When the Ir-Ga compound Ir₂Ga₅ [#15] (uniaxial strain ∥ [010]: -3%) is calculated with HSE, the theoretical energy gap is 0.00 eV. We ran MACE-MPA-0 (machine-learned potential) on magnesium zinc oxide (Mg₂ZnO₃) [#139] and found that its average volume per atom is 9.8 Å^3/atom. When the Ba-Ag-Al compound BaAgAl₂ [#166] is calculated with PET-OMat-S (machine-learned potential), the formation enthalpy is -0.21 eV atom⁻¹. When CS₂ [#136] is calculated with TM, the theoretical energy gap is 2.98 eV. When BiYC₃N₆ [#8] is calculated with r²SCAN, the average volume per atom is 13.3 Å^3/atom. When SiH₈ [#119] (pressure: 1 GPa) is calculated with r2SCAN+D3(BJ) (remark: doubtful), the average electron effective mass is 0.72 m_0. We ran HSE on lanthanum chromium selenide (LaCrSe₃) [#148] and found that its theoretical energy gap is 0.74 eV. We ran GGA-PBEsol on the La-Au-Li compound La₄Au₃Li [#25] and found that its formation enthalpy is -0.55 eV atom⁻¹. We ran LDA on cadmium zinc sulfide (Cd₃Zn₂S₅) [#119] and found that its average volume per atom is 21.5 Å^3/atom. We ran r²SCAN on Ti2CoCuAl4 [R-3m] and found that its near-Fermi-level density of states (DOS, window half-width ≈ 0.2 eV) is 0.753 states/eV per atom. We ran rVV10 on C₁₆H₁₀ZnN₄O₂ [#2] and found that its average volume per atom is 9.9 Å^3/atom. When Mo₂WS₂Se₄ [#8] (under biaxial strain of -3.6% in the (001) plane) is calculated with PBE0, the theoretical Eg^dir is 2.608 eV. When the Co-Al compound Co₈Al [#139] (spin polarization neglected) is calculated with GGA-PBEsol (remark: doubtful), the ΔE vs. the FM-initialized calculation is 130.2 meV per Co atom. When AlIn₃P₃As [#156] (under biaxial strain of -0.75% in the (0001) plane) is calculated with DD-r2SCANH, the theoretical energy gap is 1.51 eV. When the V-Au compound VAu₃ [#139] is calculated with mBEEF (remark: not the ground state), the total magnetic moment per atom is 0.64 μB per atom. We ran PBEsol+SOC on sodium aluminum hydride (Na₂AlH₅) [#123] and found that its theoretical Eg^dir is 2.049 eV. When As₄SO₇ [#2] (pressure: 3 GPa) is calculated with HSE06+D3(BJ), the theoretical energy gap is 3.80 eV. When beryllium zinc selenide (BeZn₃Se₄) [#121] is calculated with r²SCAN, the average volume per atom is 21.1 Å^3/atom. When Mn₃Hg₃Se₂Te₄ [#156] is calculated with SevenNet-0 (machine-learned potential), the average volume per atom is 32.6 Å^3/atom. When SnCd₂GeAs₄ [#40] is calculated with PET-OMat-S (machine-learned potential), the transverse acoustic velocity vT in polycrystalline form is 1.859 km/s and the elastic-constant Debye temperature TD is 203.3 K. When Ge2Si [I4/mmm] is calculated with r²SCAN, the formation enthalpy is 0.55 eV atom⁻¹. When the Au-Ag-In compound AuAg₂In₄ [#12] is calculated with GGA-PBEsol, the B0 is 73 GPa. When InAlPAs [I41md] is calculated with MS-PBEl, the formation enthalpy is -0.10 eV atom⁻¹. When α-quartz SiO₂ [#152] is calculated with r²SCAN, the mass per unit volume is 2.630 g/cc, the mean nearest-neighbour distance is 1.613 Å, the lattice parameter a is 4.923 Å, the length of lattice vector c is 5.421 Å and the shortest interatomic distance involving Si is 1.613 Å. Measurements on it find a density of 2.65 g/cm³ (α-quartz (low quartz)) and a = 4.903, c = 5.393 Å (quartz). We ran r2SCAN+D4 on C₂H₈ClN₅O [#2] (ε = -4.5% along [001], all other strain components zero) and found that its directionally averaged hole effective mass (harmonic mean) is 3.983 m_0, its strain-induced change in total energy is 3.425 meV atom⁻¹ and its σ_uniaxial (tensile > 0) is -2.850 GPa. When Ga₄AlNP₄ [#1] (under biaxial strain of -1.6% in the (001) plane) is calculated with HSE, the average volume per atom is 17.7 Å^3/atom. When barium cadmium bismuth hydride (BaCdBiH) [#129] (lattice fixed to that of BaCdBiF) is calculated with SevenNet-l3i5 (machine-learned potential), the B0 is 33 GPa. We ran MACE-MPA-0 (machine-learned potential) on magnesium manganese arsenide (Mg₆MnAs₂) [#143] and found that its B0 is 46 GPa. We ran r²SCAN on UPt2Sn [P63/mmc] (+2.4% biaxial strain in the (0001) plane, other dimensions held) (remark: doubtful) and found that its strain-induced change in total energy is 20.61 meV atom⁻¹ and its avg. in-plane stress (+ = tension) is 5.929 GPa. We ran MS-PBEl on the Pt-Ni-Al compound PtNiAl₂ [#119] and found that its formation enthalpy is -0.84 eV atom⁻¹. We ran GGA-PBEsol on Nb₂Au₂SeS₅ [#8] and found that its average volume per atom is 18.2 Å^3/atom. We ran vdW-DF-C09 on Ba2RhPdSn4 [Amm2] and found that its theoretical energy gap is 0.00 eV.